{"compound": "interfacial Rh in the Cu(111)/N-TiN(111) coincidence interface (N-terminated TiN)", "system": "one solute atom per 0.66 nm², matched at 4:3 surface cells, rotated by 30°, TiN strained by -2.4% and -2.4%", "method": "r²SCAN", "remark": "not checked against measurements; an idealized interface, with no sites tried inside the TiN", "solute segregation energy to the free Cu fracture surface relative to a substitutional site in bulk Cu (negative if bound) [eV]": 0.11}